{"compound": "Ta2BeNb3", "space_group": "R-3m", "method": "PBEsol", "bulk modulus [GPa]": 181}